DFT-PBEsol gives the Na2Au(101) surface in #140 (t_film = 8.7 Å) a computed bandgap of 0.0 eV.